When a Si dangling bond (backed by three C) with added F near the interface of SiO2 on 4H-SiC(11-20) (0.8 Å into the 4H-SiC from interface 1) is calculated with TASK (remark: one site in one model; shallow levels aren't counted; a lower structure may be missing), the lowest-formation-energy charge state with the Fermi level at the valence band edge of 4H-SiC is 1 e and the q at E_F = E_CBM (4H-SiC) is 0.00 e.
When V_O near the Al2O3/4H-SiC(0001) interface (a-Al2O3/4H-SiC(0001) Si-face, interface 1, 2.9 Å into the a-Al2O3, site bonded to 3 Al) is calculated with TASK (remark: one site in one model; shallow levels aren't counted; includes a wider rearrangement of the stack; a lower structure may be missing), the lowest-formation-energy charge state with the Fermi level at the valence band edge of 4H-SiC is 2 e and the q at E_F = E_CBM (4H-SiC) is 0.00 e.